First-principles data

Q: What does r²SCAN+rVV10 give for W2BeN4 (No. 166)?
A: The cell volume per atom is 10 Å³ per atom.

Task: estimate the r2SCAN result for Pb2Hf2N (No. 164).
Answer: cell volume per atom 22 Å³ per atom

Q: What does r²SCAN+U give for V2Ni5O8 (No. 71)?
A: The cell volume per atom is 10 Å³ per atom.

Q: What does r²SCAN+rVV10 give for ScRbTe2 (No. 166)?
A: The cell volume per atom is 34 Å³ per atom.